Calculations on BiFNiPb (P4/nmm) with OFR2 yield a mean density of states in a window of roughly ±0.2 eV centred on E$_F$ of 0.640 states/eV per atom.
With PBEsol, we obtain for BaZn2 (Imma) a formation energy of -0.2 eV per atom.
Calculations on PtSiTa (Pnma) with HSE06 (remark: doubtful: it includes the strain energy of another functional's geometry) yield a formation energy of -0.9 eV per atom.
Calculations on tricobalt phosphide (Co$_3$P) (I$\bar{4}$) (in the Mn$_3$P lattice) with PBEsol yield a mean nearest-neighbour distance of 2.203 Å and a Co-site bond distance averaged over the first neighbor shell of 2.516 Å.
With rev-vdW-DF2, we obtain for Pd$_2$S$_6$Sn (C2/m) a cell volume per atom of 19 Å^3/atom.
Calculations on C2HgN2 (I-42d) (at 4 GPa) with r²SCAN+D3(BJ) (remark: doubtful) yield a CBM effective mass of 1.12 mₑ.
Calculations on α-tungsten monoboride (I4$_1$/amd) (+4.5% [100] uniaxial strain) with WC yield a mean density of states in a window of roughly ±0.2 eV centred on E$_F$ of 0.315 states/eV per atom.
Calculations on Cr$_2$Fe$_5$Ni (I4/mmm) with r²SCAN+rVV10 (remark: doubtful) yield a mean density of states in a window of roughly ±0.2 eV centred on E$_F$ of 0.537 states/eV per atom, a spin polarization around the Fermi energy of -86.37 % and a maximum site-projected spin moment of 3.067 μ_B.
Calculations on Al$_2$Ge$_4$Mn$_6$Sc (P$\bar{6}$m2) (AFM, alternating (0001) planes) with TASK yield a total magnetic moment per atom of 0.0 μ_B/atom.
With SevenNet-l3i5 (machine-learned potential), we obtain for Fe$_6$N$_2$NiPt (P4/mmm) (P4/mmm ordering, 33% unlike pairs) a cell volume per atom of 11 Å^3/atom.
With r²SCAN+D3(BJ), we obtain for AgAuS2 (C2/m) a spectral reflectance at 589 nm of 43.67 %, an index of refraction at 589 nm of 2.950, an imaginary refractive index (589 nm) of 2.312, an index of refraction at 193 nm of 1.938 and an imaginary refractive index (193 nm) of 2.047.
Calculations on Ga$_4$V$_5$ (I4/mmm) (in the V$_5$Al$_4$ lattice) with MS-PBEl yield a mean density of states in a window of roughly ±0.2 eV centred on E$_F$ of 0.479 states/eV per atom.